Computed values

| Formula | System | Functional | Result |
|---|---|---|---|
| [Co(C6H8N3O2)(H2O)3]⁺(aq) | octahedral, quartet, ligand bound by 1 amine N, 1 carboxyl O and 1 ring N, protonated at ring N; ligand, in any protonation state: L-histidinate | B3LYP-D4/C-PCM with no outer waters | Co–O_carboxyl bond distance 2.090 Å; bond distance between the cobalt centre and the N donor in the ligand ring 2.093 Å; Co-N(amino) bond length 2.139 Å; d_min(Co–OH2) 2.143 Å; maximum Co–O distance to coordinated water 2.204 Å |
| aqueous [Co(C2H3O2)(OH)(H2O)4]⁺ | octahedral, singlet, ligand bound by 1 carboxyl O; ligand, in any protonation state: acetate | B3LYP-D4/C-PCM with no outer waters | Co–O_carboxyl bond distance 1.889 Å; Co–OH bond length 1.837 Å; d_min(Co–OH2) 1.911 Å; maximum Co–O distance to coordinated water 1.996 Å |